Simulation summary

* the reaction Mo(CH2CHCH2)Cp(CO)2* → Mo(cyclo[CCHCHCHCH])(CH2CHCH2)(CO)2* + H* on Mo(111): rev-vdW-DF2 net Bader charge on the adsorbate in the transition state -3.03 e